At the r²SCAN+U level, MgMn5Ti(PO4)6 [P1] shows a mean atoms-in-molecules (AIM) charge on Mg of 1.75 e, a mean atoms-in-molecules (AIM) charge on Mn of 1.76 e, a mean atoms-in-molecules (AIM) charge on Ti of 2.48 e, a mean atoms-in-molecules (AIM) charge on P of 3.89 e and a mean atoms-in-molecules (AIM) charge on O of -1.52 e.
At the r2SCAN level, NpScLi2Se4 [P2/m, #10] shows a mean atoms-in-molecules (AIM) charge on Li of 0.91 e, a mean atoms-in-molecules (AIM) charge on Sc of 1.81 e, a mean atoms-in-molecules (AIM) charge on Np of 1.77 e and a mean atoms-in-molecules (AIM) charge on Se of -1.35 e.
At the r2SCAN level, AuCuRhY [Pmmm, #47] shows a mean atoms-in-molecules (AIM) charge on Y of 1.70 e, a mean atoms-in-molecules (AIM) charge on Rh of -0.72 e, a mean atoms-in-molecules (AIM) charge on Cu of -0.07 e and a mean atoms-in-molecules (AIM) charge on Au of -0.91 e.
According to r2SCAN, Ti6GeTe2 [P-62m, #189] has a mean atoms-in-molecules (AIM) charge on Ti of 0.95 e, a mean atoms-in-molecules (AIM) charge on Ge of -2.21 e and a mean atoms-in-molecules (AIM) charge on Te of -1.74 e.
According to r2SCAN, NaClO4 [Pnma, #62] has a mean atoms-in-molecules (AIM) charge on Na of 0.93 e, a mean atoms-in-molecules (AIM) charge on Cl of 3.36 e and a mean atoms-in-molecules (AIM) charge on O of -1.07 e.
According to r²SCAN+rVV10, TcCs5O4F2 [Amm2, #38] has a mean atoms-in-molecules (AIM) charge on Cs of 0.86 e, a mean atoms-in-molecules (AIM) charge on Tc of 2.08 e, a mean atoms-in-molecules (AIM) charge on O of -1.15 e and a mean atoms-in-molecules (AIM) charge on F of -0.88 e.
According to r2SCAN, ordered K0.5Na0.5LiSO4 [P212121, #19] has a mean atoms-in-molecules (AIM) charge on K of 0.89 e, a mean atoms-in-molecules (AIM) charge on Na of 0.91 e, a mean atoms-in-molecules (AIM) charge on Li of 0.91 e, a mean atoms-in-molecules (AIM) charge on S of 4.08 e and a mean atoms-in-molecules (AIM) charge on O of -1.47 e.
At the r²SCAN+U level, Ti2Mn3Co3O16 [Cm, #8] shows a mean atoms-in-molecules (AIM) charge on Co of 1.68 e, a mean atoms-in-molecules (AIM) charge on Mn of 2.00 e, a mean atoms-in-molecules (AIM) charge on Ti of 2.40 e and a mean atoms-in-molecules (AIM) charge on O of -0.99 e.
At the r²SCAN+rVV10 level, Bi2GeS4 [Pnma, #62] shows a mean atoms-in-molecules (AIM) charge on Bi of 1.35 e, a mean atoms-in-molecules (AIM) charge on Ge of 0.91 e and a mean atoms-in-molecules (AIM) charge on S of -0.90 e.
At the r2SCAN level, RhSc2CoTe2 [Pm, #6] shows a mean atoms-in-molecules (AIM) charge on Co of -0.68 e, a mean atoms-in-molecules (AIM) charge on Sc of 1.52 e, a mean atoms-in-molecules (AIM) charge on Rh of -1.06 e and a mean atoms-in-molecules (AIM) charge on Te of -0.64 e.
According to r2SCAN, K3SbO3 [P213, #198] has a mean atoms-in-molecules (AIM) charge on K of 0.83 e, a mean atoms-in-molecules (AIM) charge on Sb of 1.62 e and a mean atoms-in-molecules (AIM) charge on O of -1.37 e.
According to r²SCAN+rVV10, KDyS2 [R-3m] has a mean atoms-in-molecules (AIM) charge on K of 0.80 e, a mean atoms-in-molecules (AIM) charge on Dy of 1.97 e and a mean atoms-in-molecules (AIM) charge on S of -1.38 e.